Computed values

CuNi (I41/amd), (001) slab, 15.7 Å film | r2SCAN | net moment: 0.25 μB/atom